DFT results

crystal, system, theory, remark, "core-level Al 2p3/2 binding energy (from the vacuum level of the adsorbate-free surface, calibrated to one measured line) [eV]"
"hydroxylated hexagonal La2O3(0001), with 10.0 OH per nm²", "Al atom (in C2H5Al; bonded to C, and to 3 O of the surface) of the adsorbed product of the step O-H* + O-AlEt2* → (O)2AlEt* + C2H6 (earlier: AlEt3 monomer binds at O-H and loses Et as C2H6), coverage 0.83 per nm²", HSE06 ΔSCF on r2SCAN+rVV10 geometries, "its lab check passed, but had no case like this; one of several forms of this termination; the surface is metastable, as it has a lower form; its calibration, in a metal, may not carry over; the product may have lower forms; a little less sure, as it converged slowly", 76.05
clean AlN(101̄0), "surface Al atom (bonded to 3 N, and to Cl of the adsorbate; level with the adsorbate-free surface's top heavy atom; Al-N 1.84 to 1.95 Å, Al-adsorbate Cl 2.20 Å; one of 2 alike) beside intact adsorbed TaCl5, adsorbed at a surface density of 1.08 × 10¹⁴ per cm²", HSE06 ΔSCF on r2SCAN+rVV10 geometries, "its lab check passed, but had no case like this; partly dissociated, with a bond stretched by over 18%; its calibration, in a metal, may not carry over; at best metastable, as a reacted form is lower", 78.60
OH-terminated α-cristobalite SiO₂(101) bearing 4.9 single Si–OH groups per square nanometer, "Al atom (in C4H10AlO3; bonded to 2 C, and to 2 O of the surface) of the adsorbed product of the step O-AlEt2* + O3 → O-AlEt(CH2CH2-OOOH)* (earlier: AlEt3 monomer binds at O-H and loses Et as C2H6), adsorbed at a surface density of 0.61 × 10¹⁴ per cm²", r2SCAN ΔSCF on r2SCAN+rVV10 geometries, "its lab check passed, but had no case like this; its calibration, in a metal, may not carry over; the product may have lower forms", 79.05
2×1-reconstructed Si(100) slab with both atoms of every dimer singly Cl-terminated, "Al atom (in AlCl2; bonded to 2 Cl, and to Cl of the surface) of reacted AlMeCl2 (split into AlCl3 (with Cl from the slab, with no bond to the surface) and CH3 (on Si)), adsorbed at a surface density of 0.85 × 10¹⁴ per cm²", r2SCAN ΔSCF on r2SCAN+rVV10 geometries, "its lab check passed, but had no case like this; its calibration, in a metal, may not carry over; other products may be lower", 81.09